Simulation summary

According to WC, Ti₃HfSi₄ (P2₁/m, #11) (remark: doubtful: it includes the strain energy of another functional's geometry) has a relative energy taking the Pm atomic ordering with 30% unlike-species pairs as zero of 2.923 meV atom⁻¹.